Crystal; Symmetry; Case; Theory; Electron affinity χ [eV]
HfGe2O6; C2/c; (110) facet, O-terminated, with O and Hf beneath, from the bulk band edges; DFT-r2SCAN; 2.88
Ca3Al2O6; I4/mmm; (101) surface, ending in AlO over O, from the bulk band edges; DFT-HSE06; 1.23
ZnBeSi2P4; I-4; (110) facet, ZnSiP2-terminated, with BeSiP2 beneath, from the bulk band edges; DFT-HSE06; 3.95
AgPS; Pnma; (010) facet, AgPS-terminated, with AgPS beneath, from the bulk band edges; DFT-HSE06; 4.57
Ta4Na2O11; R-3c; (11-20) facet, terminated by 2 O (out of TaO2), with half a plane of O, 2 Ta, 2 O, Ta (out of TaO2) and 2 O beneath, from the bulk band edges; DFT-HSE06; 3.40
Mo2ZrO8; Pmn2_1; (120) facet, O-terminated, with O, O (out of MoO), half a plane of O, MoO, Mo (out of MoO), Zr and O beneath, from the bulk band edges; DFT-HSE06; 5.29
GaScBa2O5; Imma; (121) facet, Sc2O3-terminated, with O beneath, from the bulk band edges; DFT-HSE06; 1.48
Y2O4; C2/m; (001) facet, O-terminated, with Y beneath, from the bulk band edges; DFT-r2SCAN; 1.40
montroydite (HgO); Pnma; (011) surface, ending in O over 2 Hg, from the bulk band edges; r²SCAN+rVV10; 5.04
FeLaN2; P3_121; (01-12) facet, N-terminated, with N and FeN beneath, from the bulk band edges; DFT-HSE06; 2.36
CuPt-ordered InAs0.5P0.5; -; (01-18) facet, In2AsP-terminated, with In2AsP beneath, from the bulk band edges; r²SCAN+rVV10; 4.64
CuTi2(PO4)3; R-3c; (01-12) surface, ending in half a plane of Cu over O, from the bulk band edges; DFT-r2SCAN; 5.38